r2SCAN gives LaZr2Pd9 in P4/mmm a Fermi-level density of states of 0.12 per eV per atom. r2SCAN gives Co2Ni2Ir5 in C2/m a Fermi-level density of states of 1.02 per eV per atom. r2SCAN+rVV10 gives LaY3Sb4 in Cmmm a Fermi-level density of states of 0.10 per eV per atom. r2SCAN+rVV10 gives C$_{32}$H$_{16}$CuF$_{12}$N$_{8}$Sb$_{2}$ in P$\bar{1}$, triclinic a Fermi-level density of states of 0.11 per eV per atom. r2SCAN gives Ag5 Al7 La1 in Imm2, orthorhombic a Fermi-level density of states of 0.25 per eV per atom. r2SCAN predicts that Ge3 Sc2 Zn3 in Pmmm, orthorhombic has a Fermi-level density of states of 0.33 per eV per atom. r2SCAN gives Ir1 Ru2 in Cmcm, orthorhombic a Fermi-level density of states of 0.78 per eV per atom. r2SCAN gives Cr5 Ni5 Rh2 in C2/m, monoclinic a Fermi-level density of states of 1.13 per eV per atom. r2SCAN gives Al2 Ir1 Pd2 Pt1 Ti2 in P$\bar{4}$m2, tetragonal a Fermi-level density of states of 0.73 per eV per atom. r2SCAN gives Gd3Co3Ga in Cmcm a Fermi-level density of states of 0.67 per eV per atom. r2SCAN predicts that Nb3 Te2 in P2$_{1}$/m, monoclinic has a Fermi-level density of states of 0.54 per eV per atom. r2SCAN gives La8RhPt2 in C2/m a Fermi-level density of states of 0.92 per eV per atom. r2SCAN gives Ag3 Al4 Ba2 In1 in P$\bar{4}$m2, tetragonal a Fermi-level density of states of 0.51 per eV per atom. r2SCAN predicts that Au9 In2 La1 in R$\bar{3}$m, rhombohedral has a Fermi-level density of states of 0.42 per eV per atom. r2SCAN gives Mn1 Si3 V4 in I4/mcm, tetragonal a Fermi-level density of states of 0.56 per eV per atom. r2SCAN gives Ag1 Ga3 La1 in I4mm, tetragonal a Fermi-level density of states of 0.31 per eV per atom.